Computed values

| crystal | space group | case | method | remark | result |
|---|---|---|---|---|---|
| Ga3Sc4Ge | Pmm2 | Si substitutional on Ga (site 1 of 3), 1 in 12 | HSE06 hybrid DFT | - | substitution energy -0.51 eV |
| In8Te2Se3S3 | Cm | - | HSE06+D3(BJ) | - | calculated minimum vertical band gap 1.150 eV; m_h* (harmonic average over directions) 0.290 m₀ |
| Cu15Ni4Rh | P4/mmm | Fe substitutional on Ni (site 2 of 2), 12.5% Fe | r2SCAN meta-GGA | - | DOS within ~0.4 eV of E_F 0.682 states/eV per atom; spin polarization ratio near the Fermi energy -13.37 %; net spin magnetization integrated over the cell 3.601 Bohr magnetons; maximum spin magnetic moment on a single atom 3.161 Bohr magnetons |
| cesium bromodiiodide (001) surface | Pnma | 14.5 Å film | HISS+SOC | - | CBM depth below vacuum 3.62 eV |
| WMo3SSe7 | P3m1 | V substituting for Mo (site 1 of 3), 1 in 12 | N12 | doubtful: the moment doesn't fit the electron count, so bands are partly filled on this k-mesh | calculated maximum bandgap in the neighbourhood of the Fermi energy 0.381 eV; calculated occupied-unoccupied gap 0.000 eV |
| CdPb4Se2STe2 | Cm | - | r2SCAN+rVV10 | doubtful: it includes the strain energy of another functional's geometry | formation energy -0.58 eV per atom |
| AgBa2LiP2 | P-6m2 | Pd substitutional on Li, 1 in 4 | r2SCAN meta-GGA | - | substitution energy 0.56 eV |
| La2Pd6B | R-3m | (0001) surface, 10.3 Å film | HSE06 hybrid DFT | - | calculated energy gap 0.00 eV |